Calculated properties

monoclinic ZrO2 in P21/c, Se on O's site, on the O site with 4 Zr neighbours at a mean 2.21 Å, net spin 0 μB at charge +4 and 1 μB at charge +3, in a metastable form at charge +3; HSE06 (remark: it has rearranged away from the named sites; one charge is never the lowest (negative U); the carrier changes its orbital on the way; from an extrapolated curve; such barriers missed their lab check, and real ones can be far lower); classical capture barrier from the configuration-coordinate curves (electron capture at charge +4): 0.06 eV
4H-SiC, Al dopant on a Si site adjacent to a Ge dopant on a Si site (Al_Si–Ge_Si), on the hexagonal site of Si and the hexagonal site of Si, net spin 1 μB at charge 0 and 0 μB at charge -1; HISS (remark: the pair isn't bound at some charges; from an extrapolated curve; such barriers missed their lab check, and real ones can be far lower); classical capture barrier from the configuration-coordinate curves (hole capture at charge -1): 0.00 eV; Marcus capture barrier (hole capture at charge -1): 0.01 eV
monoclinic HfO₂, Ba dopant on a Hf site adjacent to an O vacancy (Ba_Hf–V_O), on the O site with 3 Hf neighbours at a mean 2.08 Å, net spin 1 μB at charge +1 and 0 μB at charge 0; HSE06 (remark: one charge is never the lowest (negative U); the host also self-traps holes; from an extrapolated curve; such barriers missed their lab check, and real ones can be far lower); classical capture barrier from the configuration-coordinate curves (hole capture at charge 0): 0.03 eV; Marcus capture barrier (hole capture at charge 0): 0.06 eV
wurtzite AlN in P6₃mc, Hf dopant on an Al site adjacent to a N vacancy (Hf_Al–V_N), net spin 1 μB at charge -1 and 0 μB at charge -2; HISS (remark: such barriers missed their lab check, and real ones can be far lower); classical capture barrier from the configuration-coordinate curves (electron capture at charge -1): 0.10 eV; Marcus capture barrier (electron capture at charge -1): 0.09 eV
sapphire (Al₂O₃), As dopant on an O site (As_O), net spin 1 μB at charge 0 and 0 μB at charge -1; r²SCAN (remark: such barriers missed their lab check, and real ones can be far lower); classical capture barrier from the configuration-coordinate curves (electron capture at charge 0): 0.94 eV; Marcus capture barrier (electron capture at charge 0): 0.96 eV; classical capture barrier from the configuration-coordinate curves (hole capture at charge -1): 1.91 eV; Marcus capture barrier (hole capture at charge -1): 1.67 eV
sinoite (Si₂N₂O), F dopant on an O site (F_O), net spin 1 μB at charge 0 and 0 μB at charge -1, in a metastable form at charge 0; DD-r2SCAN (remark: one charge is never the lowest (negative U); it has rearranged away from the named sites; one vibration describes it poorly; such barriers missed their lab check, and real ones can be far lower); classical capture barrier from the configuration-coordinate curves (electron capture at charge 0): 0.17 eV; Marcus capture barrier (electron capture at charge 0): 0.09 eV; Marcus capture barrier (hole capture at charge -1): 0.14 eV
zinc blende GaAs in F4̄3m, S dopant on an As site adjacent to a Ga vacancy (S_As–V_Ga), net spin 1 μB at charge -1 and 0 μB at charge -2; DD-r2SCAN (remark: from an extrapolated curve; such barriers missed their lab check, and real ones can be far lower); classical capture barrier from the configuration-coordinate curves (hole capture at charge -2): 0.42 eV
ZnGaInO₄ in P2/m, Sn dopant on a Ga site adjacent to an In vacancy (Sn_Ga–V_In), with its cations ordered, on the In site with 6 O neighbours at a mean 2.19 Å, net spin 2 μB at charge 0 and 1 μB at charge -1; HSE06 (remark: one charge is never the lowest (negative U); the same atoms are lower as another defect; the carrier changes its orbital on the way; from an extrapolated curve; such barriers missed their lab check, and real ones can be far lower); classical capture barrier from the configuration-coordinate curves (electron capture at charge 0): 0.12 eV; classical capture barrier from the configuration-coordinate curves (hole capture at charge -1): 0.00 eV
MgO in Fm-3m, Sn on Mg's site, net spin 0 μB at charge +2 and 1 μB at charge +1; r²SCAN (remark: one charge is never the lowest (negative U); such barriers missed their lab check, and real ones can be far lower); classical capture barrier from the configuration-coordinate curves (hole capture at charge +1): 0.89 eV
rutile (TiO₂), Cr dopant on a Ti site (Cr_Ti), net spin 0 μB at charge +2 and 1 μB at charge +1; DD-r2SCAN (remark: a lower electronic state was found; depends on the cell's size; the host also self-traps holes; such barriers missed their lab check, and real ones can be far lower); classical capture barrier from the configuration-coordinate curves (hole capture at charge +1): 0.09 eV; Marcus capture barrier (hole capture at charge +1): 0.08 eV
ordered Hf₀.₅Zr₀.₅O₂ in Pc, O vacancy adjacent to a Zr vacancy (V_O–V_Zr), on the O site with 2 Hf + 1 Zr neighbours at a mean 2.11 Å, net spin 1 μB at charge +1 and 0 μB at charge 0, in a metastable form at charge 0; DD-r2SCAN (remark: the host also self-traps holes; from an extrapolated curve; such barriers missed their lab check, and real ones can be far lower); classical capture barrier from the configuration-coordinate curves (hole capture at charge 0): 0.02 eV
beta-Ga₂O₃ in C2/m, P dopant on an O site (P_O), on the O site with 3 Ga neighbours at a mean 1.87 Å, net spin 1 μB at charge +2 and 0 μB at charge +1, in a metastable form at charge +2; HSE06 (remark: one charge is never the lowest (negative U); such barriers missed their lab check, and real ones can be far lower); classical capture barrier from the configuration-coordinate curves (electron capture at charge +2): 0.73 eV; Marcus capture barrier (electron capture at charge +2): 0.99 eV